Calculated properties

Formula  Symmetry  System  Theory  Remark  ΔEf [eV]
Mg5O6Zn  No. 65  Va(Mg)× (site 3 of 3), 24-atom supercell, elemental reference states  SevenNet-l3i5 (machine-learned potential)  -  7.4
ordered Hf0.5Ti0.5CoSb  No. 160  Va(Co)× (next to 1 Hf, 4 Sb and 3 Ti), 24-atom supercell, elemental reference states  DFT-PBEsol  -  2.4
Cd2Zn2SSe3  Pm  neutral Se vacancy (site 3 of 3), 32-atom cell, from the pure elements  optB88-vdW  doubtful: it includes the strain energy of another functional's geometry  2.9
C3NbTaTi  No. 10  Va(Ti)×, 24-atom supercell, elemental reference states  optB88-vdW  doubtful: it includes the strain energy of another functional's geometry  6.1
C6Si5Sn  No. 157  H(i)×, 36-atom supercell, elemental reference states  DFT-PBE  -  3.2
ceria (CeO2)  Fm-3m  neutral O interstitial, 24-atom cell, Ce-rich  DFT-PBEsol  -  7.0
LiCu3  Fmmm  neutral Cu vacancy (site 2 of 2), under -0.5% of biaxial strain in the (110) plane, 32-atom cell, Cu-rich  PET-MAD-S 1.6 (machine-learned potential)  -  1.1
ordered Sc0.125Ga0.5Al0.375N  No. 6  Va(Al)× (site 3 of 3), 32-atom supercell, elemental reference states  DFT (LDA)  doubtful: it includes the strain energy of another functional's geometry  9.2
Li3OCl (lithium oxychloride)  No. 221  Va(Cl)×, 40-atom supercell, elemental reference states  DFT-PBEsol  -  4.5
Ga6P5As  Pmm2  neutral As-on-P antisite (site 3 of 3), 24-atom cell, from the pure elements  MS2  doubtful: it includes the strain energy of another functional's geometry  0.1
Se4SnTa  No. 164  Va(Se)× (next to 3 Ta), 24-atom supercell, elemental reference states  SevenNet-0 (machine-learned potential)  doubtful: it includes the strain energy of another functional's geometry  1.9
CdInO4Sc  No. 160  Sc(i)×, 28-atom supercell, elemental reference states  TPSS  doubtful: it includes the strain energy of another functional's geometry  -2.0
ordered W0.6Mo0.4  No. 139  H(i)×, in the tungsten-rich limit, using a cell of 25 atoms  PET-OMat-S (machine-learned potential)  -  0.5
BaPtSi3  No. 107  Va(Si)× (5-fold site), 25-atom supercell, elemental reference states  DFT (r2SCAN)  -  0.9
NbSe2Te2W  No. 187  Nb(W)×, 24-atom supercell, elemental reference states  vdW-DF-cx  doubtful: it includes the strain energy of another functional's geometry  -1.6
TiPtSi2  Pm  neutral Pt vacancy (next to 2 Pt, 6 Si and 2 Ti), 32-atom cell, from the pure elements  DFT-PBEsol  -  3.2
Al2InN3  No. 156  O(i)×, 36-atom supercell, elemental reference states  DFT-PBEsol  -  0.3
Al2GaIn3N6  No. 156  Va(N)× (site 2 of 6), 36-atom supercell, elemental reference states  PET-OMat-S (machine-learned potential)  -  3.0
Ti2CN  R-3m  neutral Ti vacancy (next to 3 C and 3 N), 32-atom cell, from the pure elements  DFT-PBEsol  -  6.3
Ir4ZnAlB4  C2/m  neutral H interstitial, 30-atom cell, from the pure elements  DFT-PBEsol  -  0.9
M'-yttrium tantalate  No. 13  Va(O)× (3-fold site), 24-atom supercell, elemental reference states  DFT-PBEsol  doubtful: it includes the strain energy of another functional's geometry  6.9
C2NbSi  No. 186  Si(Nb)×, 32-atom supercell, elemental reference states  SevenNet-l3i5 (machine-learned potential)  -  -0.7
ordered In0.2Ga0.6Al0.2Sb  No. 8  Al(Ga)× (site 2 of 3), 30-atom supercell, elemental reference states  DFT-PBE  doubtful  0.0
GeN4Si2  No. 11  Si(Ge)×, 28-atom supercell, elemental reference states  PET-OMat-S+D3(BJ) (machine-learned potential)  -  -2.5
InN3Sc2  No. 139  In(Sc)×, 30-atom supercell, elemental reference states  DFT-PBEsol  doubtful: it includes the strain energy of another functional's geometry  4.4
ordered NbAs0.5P0.5  No. 44  Va(As)×, 36-atom supercell at -0.75% (001) epitaxial strain ({001} in tetragonal indexing), pure-element chemical potentials  DFT-PBEsol  -  3.9
Be2CaGe2  No. 129  Va(Ge)× (4-fold site), 30-atom supercell, elemental reference states  PET-OMat-S (machine-learned potential)  -  0.6
ordered Mg0.5Cd0.5SnO3  No. 146  Cu(i)×, 40-atom supercell, elemental reference states  PET-OMAD-S (machine-learned potential)  -  2.7
W3MoS4Se4  Pmm2  neutral Se-on-S antisite (site 1 of 2), 24-atom cell, from the pure elements  DFT-PBE  doubtful: it includes the strain energy of another functional's geometry  0.6
wurtzite copper iodide  No. 186  H(i)×, in the iodine-rich limit, using a cell of 36 atoms  DFT-PBEsol  -  0.8
PdTaNbS6  -  neutral S vacancy (site 5 of 6) in a sheet, 27-atom cell, from the pure elements  DFT (LDA)  doubtful: it includes the strain energy of another functional's geometry  2.1
Zn4S3O  P-43m  neutral O vacancy, 32-atom cell, from the pure elements  DFT-PBE  -  4.1